DFT results

Q: What does rev-vdW-DF2 give for the reaction Rh(acac)3* → Rh(acac)2* + acac* on Rh(211) (acac: acetylacetonate) (remark: this method missed its lab check; DFT didn't follow the whole path)?
A: The activation energy (E_a) relative to the adsorbed reactant state is 1.03 eV and the energy of the activated complex relative to the reactant in the gas phase is -1.80 eV.

Q: What does rev-vdW-DF2 give for the reaction NH3* → NH2* + H* on Ru(0001) precovered with 2.0 tmm per nm² (1.02 nm² cell, tmm: trimethylenemethane) (remark: this method missed its lab check on clean surfaces' barriers)?
A: The activation energy (E_a) relative to the adsorbed reactant state is 1.09 eV, the reverse reaction barrier with respect to separately adsorbed products is 1.48 eV and the ΔΔE_TS (covered − clean, each vs. gas phase) is 0.19 eV.

Task: estimate the optB88-vdW//rev-vdW-DF2 result for SiHF3(a) → SiF3(a) + H(a) on the Mo(321) facet (remark: the same calculation in rev-vdW-DF2 missed its lab check; the path may rise further; it probably has a faster way to split; only an estimate, as no saddle converged).
Answer: activation energy (E_a) relative to the adsorbed reactant state 0.23 eV and energy of the activated complex relative to the reactant in the gas phase -0.20 eV